reaction Mo(CH2CHCH2)Cp(CO)2(g) + 7 O2(g) → Mo(s) + 6 CO2(g) + 4 CO(g) + 5 H2(g) by RPBE//rev-vdW-DF2 (remark: this method missed its lab check, putting depositions too far uphill) → electronic energy change of the reaction, ΔE -23.78 eV, Gibbs reaction energy at 200 °C, all gases at 1 bar each -28.99 eV, Gibbs reaction energy at 300 °C, all gases at 1 bar each -29.89 eV, Gibbs reaction energy at 400 °C, all gases at 1 bar each -30.79 eV
reaction HfCl4(g) + 5/2 Si2Cl6(g) + 3/2 H2(g) → HfSi(s) + 4 SiCl4(g) + 3 HCl(g) by optB88-vdW//rev-vdW-DF2 (remark: this method missed its lab check, putting depositions too far uphill) → electronic energy change of the reaction, ΔE 3.44 eV, Gibbs reaction energy at 200 °C, all gases at 1 bar each 2.34 eV, Gibbs reaction energy at 300 °C, all gases at 1 bar each 2.13 eV, Gibbs reaction energy at 400 °C, all gases at 1 bar each 1.92 eV
reaction Ru(EtCp)2(g) + Al(C2H5)3(g) → RuAl(s) + 11/6 EtCpH(g) + 7/2 C2H4(g) + 1/6 CH4(g), EtCpH: 1-ethylcyclopentadiene by r2SCAN+rVV10//rev-vdW-DF2 (remark: this method missed its lab check, putting depositions too far uphill) → electronic energy change of the reaction, ΔE 1.74 eV, Gibbs reaction energy at 200 °C, all gases at 1 bar each -1.03 eV, Gibbs reaction energy at 300 °C, all gases at 1 bar each -1.55 eV, Gibbs reaction energy at 400 °C, all gases at 1 bar each -2.07 eV
reaction 2 MoCl5(g) + 10/3 (CH3)3CNH2(g) → Mo2N(s) + 10/3 CH3C(CH2)CH3(g) + 7/6 N2(g) + 10 HCl(g) by optB88-vdW//rev-vdW-DF2 (remark: this method missed its lab check, putting depositions too far uphill) → electronic energy change of the reaction, ΔE 5.72 eV, Gibbs reaction energy at 200 °C, all gases at 1 bar each -1.69 eV, Gibbs reaction energy at 300 °C, all gases at 1 bar each -2.96 eV, Gibbs reaction energy at 400 °C, all gases at 1 bar each -4.23 eV
reaction Ti(CH3)2Cp2(g) + (CH3)2NNH2(g) → TiN(s) + 2 CpH(g) + CH3NCH2(g) + CH3(g) + CH4(g) by optB88-vdW//rev-vdW-DF2 (remark: this method missed its lab check, putting depositions too far uphill) → electronic energy change of the reaction, ΔE -0.34 eV, Gibbs reaction energy at 200 °C, all gases at 1 bar each -2.89 eV, Gibbs reaction energy at 300 °C, all gases at 1 bar each -3.35 eV, Gibbs reaction energy at 400 °C, all gases at 1 bar each -3.80 eV
reaction 1/2 [Cu(iPr-amd)]2(g) + 1/2 H2O2(g) → Cu(s) + CH3CH(CH3)NC(CH3)NC(CH3)CH3(g) + H2O(g), iPr-amd: N,N'-diisopropylacetamidinate by optB88-vdW//rev-vdW-DF2 (remark: this method missed its lab check, putting depositions too far uphill) → electronic energy change of the reaction, ΔE -1.14 eV, Gibbs reaction energy at 200 °C, all gases at 1 bar each -2.14 eV, Gibbs reaction energy at 300 °C, all gases at 1 bar each -2.33 eV, Gibbs reaction energy at 400 °C, all gases at 1 bar each -2.52 eV
reaction Ni(CH2CHCH2)Cp(g) + 13 AlH(CH3)2(g) → NiAl3(s) + Al(CH2CHCH2)(CH3)2(g) + AlCp(g) + 8 Al(CH3)3(g) + 13/2 H2(g) by RPBE//rev-vdW-DF2 (remark: this method missed its lab check, putting depositions too far uphill) → electronic energy change of the reaction, ΔE -6.73 eV, Gibbs reaction energy at 200 °C, all gases at 1 bar each -6.63 eV, Gibbs reaction energy at 300 °C, all gases at 1 bar each -6.68 eV, Gibbs reaction energy at 400 °C, all gases at 1 bar each -6.71 eV
reaction Ir(EtCp)(cod)(g) + 30 HCOOH(g) → Ir(s) + 45 CO(g) + 51/2 H2(g) + 15 H2O(g), cod: 1,5-cyclooctadiene by rev-vdW-DF2 (remark: this method missed its lab check, putting depositions too far uphill) → electronic energy change of the reaction, ΔE 49.40 eV, Gibbs reaction energy at 200 °C, all gases at 1 bar each 4.51 eV, Gibbs reaction energy at 300 °C, all gases at 1 bar each -3.23 eV, Gibbs reaction energy at 400 °C, all gases at 1 bar each -10.99 eV
the reaction MoH2Cp2(g) + 4 Si2Cl6(g) → MoSi2(s) + 6 SiCl4(g) + 14/3 C2H2(g) + 2/3 CH4(g) by optB88-vdW//rev-vdW-DF2 (remark: this method missed its lab check, putting depositions too far uphill) → electronic energy change of the reaction, ΔE 7.62 eV, Gibbs reaction energy at 200 °C, all gases at 1 bar each 2.76 eV, Gibbs reaction energy at 300 °C, all gases at 1 bar each 1.84 eV, Gibbs reaction energy at 400 °C, all gases at 1 bar each 0.92 eV
reaction 1/2 [RhCl(CO)2]2(g) + 1/3 NH3(g) → Rh(s) + 2 CO(g) + 1/6 N2(g) + HCl(g) by rev-vdW-DF2 (remark: this method missed its lab check, putting depositions too far uphill) → electronic energy change of the reaction, ΔE 1.94 eV, Gibbs reaction energy at 200 °C, all gases at 1 bar each 0.19 eV, Gibbs reaction energy at 300 °C, all gases at 1 bar each -0.12 eV, Gibbs reaction energy at 400 °C, all gases at 1 bar each -0.44 eV
the reaction Zr(N(CH3)2)3Cp(g) + 2 SiH4(g) → ZrSi2(s) + 3 CH3NCH2(g) + 5/2 C2H4(g) + 3 H2(g) by optB88-vdW//rev-vdW-DF2 (remark: this method missed its lab check, putting depositions too far uphill) → electronic energy change of the reaction, ΔE 3.99 eV, Gibbs reaction energy at 200 °C, all gases at 1 bar each -0.04 eV, Gibbs reaction energy at 300 °C, all gases at 1 bar each -0.82 eV, Gibbs reaction energy at 400 °C, all gases at 1 bar each -1.60 eV
reaction 2 WOF4(g) + 3/2 SiH4(g) → W(s) + WO2F2(g) + 3/2 SiF4(g) + 3 H2(g) by rev-vdW-DF2 (remark: this method missed its lab check, putting depositions too far uphill) → electronic energy change of the reaction, ΔE -4.33 eV, Gibbs reaction energy at 200 °C, all gases at 1 bar each -5.37 eV, Gibbs reaction energy at 300 °C, all gases at 1 bar each -5.57 eV, Gibbs reaction energy at 400 °C, all gases at 1 bar each -5.78 eV
reaction Ni(acac)2(g) + 6 HCOOH(g) → Ni(s) + 16 CO(g) + 13 H2(g), acac: acetylacetonate by rev-vdW-DF2 (remark: this method missed its lab check, putting depositions too far uphill) → electronic energy change of the reaction, ΔE 21.07 eV, Gibbs reaction energy at 200 °C, all gases at 1 bar each 2.87 eV, Gibbs reaction energy at 300 °C, all gases at 1 bar each -0.19 eV, Gibbs reaction energy at 400 °C, all gases at 1 bar each -3.26 eV
the reaction 13/4 W(s) + Al(CH3)3(g) → 1/4 WAl4(s) + 3 WC(s) + 9/2 H2(g) by r2SCAN+rVV10//rev-vdW-DF2 (remark: this method missed its lab check, putting depositions too far uphill) → electronic energy change of the reaction, ΔE -0.10 eV, Gibbs reaction energy at 200 °C, all gases at 1 bar each -2.28 eV, Gibbs reaction energy at 300 °C, all gases at 1 bar each -2.56 eV, Gibbs reaction energy at 400 °C, all gases at 1 bar each -2.85 eV
reaction Ru(hfac)2(CO)2(g) → Ru(s) + 13/2 C(s) + 5/2 CF4(g) + 3 CO2(g) + 2 HF(g), hfac: hexafluoroacetylacetonate by RPBE//rev-vdW-DF2 (remark: this method missed its lab check, putting depositions too far uphill) → electronic energy change of the reaction, ΔE -4.92 eV, Gibbs reaction energy at 200 °C, all gases at 1 bar each -9.56 eV, Gibbs reaction energy at 300 °C, all gases at 1 bar each -10.45 eV, Gibbs reaction energy at 400 °C, all gases at 1 bar each -11.33 eV
the reaction Ti(CH3)Cl3(g) + 2 SiHCl3(g) + 4 H2(g) → TiSi2(s) + CH4(g) + 9 HCl(g) by RPBE//rev-vdW-DF2 (remark: this method missed its lab check, putting depositions too far uphill) → electronic energy change of the reaction, ΔE 5.54 eV, Gibbs reaction energy at 200 °C, all gases at 1 bar each 3.77 eV, Gibbs reaction energy at 300 °C, all gases at 1 bar each 3.38 eV, Gibbs reaction energy at 400 °C, all gases at 1 bar each 3.00 eV